Task: estimate the r2SCAN on HSE06 geometries result for the Zn-Zr pair (Zn_{In}–Zr_{In}) in bixbyite In2O3 (charge +1, spin 1/2, on the In site with 6 O at a mean 2.19 Å and the In site with 6 O at a mean 2.19 Å, about C1 symmetry, nucleus: In with 6 O at 2.14 to 2.27 Å, 2.27 Å from the atom with the most spin).
Answer: e²Qq/h of ¹¹⁵In 157 MHz and net unpaired spin inside the atomic Voronoi polyhedron -0.005 electrons